Calculated properties

tetragonal TaIr2Cu (P4/mmm, #123) by SevenNet-l3i5 (machine-learned potential) -> bulk modulus 279 GPa
IrAgIn2 (Pmmm) by PET-MAD-S 1.6 (machine-learned potential) (remark: doubtful: it relaxed to a cell whose proportions differ from the given one's by over 8%) -> bulk modulus 99 GPa
SrZnPd2Ga (I-4m2) by PET-OMAD-S (machine-learned potential) -> bulk modulus 82 GPa
rhombohedral CdHgZn3S5 (R3m, #160) by PBEsol -> bulk modulus 69 GPa
Pd3PtS4 (Fmmm) by PET-OMAD-S (machine-learned potential) -> bulk modulus 112 GPa
monoclinic GaAlS2Se (Cm, #8) by PBEsol -> bulk modulus 33 GPa
SrHOBr (P63mc) by SevenNet-0 (machine-learned potential) -> bulk modulus 32 GPa
Mn4Pd (I4/mmm) by PET-OMat-S (machine-learned potential) (remark: not the ground state) -> bulk modulus 53 GPa
tetragonal CaPdAl6 (P4/mmm, #123) by HSE06 -> bulk modulus 80 GPa
Sc6AgAuIn4 (I4/mmm) by PBEsol -> bulk modulus 82 GPa
AgTlSe2O8 (C2/m) by PBEsol -> bulk modulus 36 GPa
cubic ScTiMn4 (F-43m, #216) by PBEsol -> bulk modulus 203 GPa
cubic Ca2CdSi (Fm-3m, #225) by PBEsol -> bulk modulus 44 GPa
rhombohedral Cs2RbWO3F3 (R3, #146) by r2SCAN -> bulk modulus 37 GPa
trigonal ZrNbTiN3 (P-3m1, #164) by PBEsol -> bulk modulus 295 GPa
orthorhombic Ti3In5 (Pmmm, #47) by PBEsol -> bulk modulus 95 GPa
Ti2MoRu9 (P-3m1) by PBEsol -> bulk modulus 290 GPa
trigonal Ga3AlN2P2 (P3m1, #156) by PBEsol -> bulk modulus 111 GPa
rhombohedral ScAu2Ga4 (R-3m, #166) by PBEsol -> bulk modulus 102 GPa
Y2SnS (R-3m) by HSEsol -> bulk modulus 77 GPa
ScAlGa (I4/mmm) by PBEsol -> bulk modulus 88 GPa
orthorhombic Ba2Ni3Ga (Pmm2, #25) by HSE06 -> bulk modulus 51 GPa
monoclinic CsNaK4I6 (C2/m, #12) by r2SCAN -> bulk modulus 12 GPa
orthorhombic Ir2CuAgAl4 (C222, #21) by PBEsol -> bulk modulus 185 GPa